First-principles data

We ran r2SCAN+rVV10 on a surface Ni atom (bonded to 6 Al and 4 Ni, and to B of the adsorbate; 0.1 Å below the adsorbate-free surface's top heavy atom) beside intact adsorbed BCl3 on clean (110) surface of NiAl (surface coverage 1.08 nm⁻²) and found that its min. Ni-Al bond distance is 2.42 Å, its largest bonded Ni–Al distance is 2.49 Å, its shortest Ni–Ni bond length is 2.79 Å, its longest Ni–Ni bond is 2.95 Å and its substrate–adsorbate bond distance d(Ni–B) is 2.02 Å.